the reaction Ru(tmm)(CO)2* → Ru(tmm)(CO)* + CO* on Ru(0001), tmm: trimethylenemethane by harmonic transition-state theory on rev-vdW-DF2 (remark: this method missed its lab check on barriers; the barrier may be too low, as DFT didn't follow the whole path) -> log10 of the forward rate constant in s⁻¹ (200 °C) 9.2, log10 of the forward rate constant in s⁻¹ (300 °C) 9.9, log10 of the forward rate constant in s⁻¹ (400 °C) 10.4, log10 of the backward rate constant in s⁻¹ (300 °C, per site at unit coverages) 5.4